We ran r2SCAN+D4 on Ge$_{2}$Sb$_{2}$Te$_{3}$Se$_{2}$ (space group P$\bar{3}$m1) and found that its E$_{form}$ is -0.1 eV/atom.
When Gd$_{2}$NiPt (space group Fm$\bar{3}$m) is calculated with DFT (r2SCAN), the E$_{form}$ is -0.7 eV/atom.
We ran r2SCAN+U on CoF4 (space group P21/c) and found that its E$_{form}$ is -1.7 eV/atom.
When Be$_{3}$Al$_{2}$C$_{3}$ (space group P6$_{3}$mc) is calculated with DFT (PBE), the E$_{form}$ is -0.1 eV/atom.
When NaMnAlAs$_{2}$ (space group Pmm2) is calculated with DFT (r2SCAN), the E$_{form}$ is -0.6 eV/atom.
We ran r2SCAN+rVV10 on Rb3As2Br9 (space group P-3m1) and found that its E$_{form}$ is -1.2 eV/atom.
We ran DFT (PBE) on trigonal Y$_{2}$O$_{2}$S and found that its E$_{form}$ is -3.2 eV/atom.
In the lab, KI3 (phase not stated) shows a formation enthalpy of -76.6 kcal/mol (298 K). When KI$_{3}$ (space group C2/m) is calculated with DFT (PBE), the E$_{form}$ is -0.7 eV/atom.